First-principles data

Calculations on Rb2PdSSe (Cmc21) with r2SCAN yield an E_form of -1.0 eV atom⁻¹. Calculations on BaCa3Pd2O6 (C2) with vdW-DF-cx yield an E_form of -2.3 eV atom⁻¹. With r²SCAN+SOC, we obtain for AuCu2 (I4/mmm) (remark: doubtful: it includes the strain energy of another functional's geometry) an E_form of 0.0 eV atom⁻¹. Calculations on Co3 Cu2 Re1 Si3 (Amm2, orthorhombic) with MACE-MPA-0 (machine-learned potential) (remark: doubtful: it relaxed to a cell whose proportions differ from the given one's by over 8%) yield an E_form of -0.2 eV atom⁻¹.